We ran hybrid DFT (HSE06) on Sr₆PN₂Cl₃ (space group C2/m, no. 12) and found that its calculated band gap is 2.58 eV.
When C₁₄H₁₂O₃ (space group P1̄, no. 2) is calculated with r2SCAN+rVV10, the calculated band gap is 3.24 eV.